The point defect V_O[0] (4-fold site) in ReSc6O12 [R-3, rhombohedral] (38-atom cell, from the pure elements) was studied in SevenNet-0 (machine-learned potential), where its formation energy equals 3.9 eV.
The point defect V_Rh[0] in Pt5RhY2 [Pbam, orthorhombic] (32-atom cell, from the pure elements) was studied in DFT (r2SCAN), where its formation energy equals 0.8 eV.
The point defect V_Ni[0] (next to 1 Ge and 11 Ni) in Ni8Ge [I4/mmm, tetragonal] (27-atom cell, Ge-rich) was studied in BEEF-vdW (remark: doubtful: it includes the strain energy of another functional's geometry), where its formation energy equals 1.2 eV.
The point defect Ga_i[0] in GaMg2Ba2 [C2/c, monoclinic] (40-atom cell, from the pure elements) was studied in DFT (r2SCAN), where its formation energy equals 0.2 eV.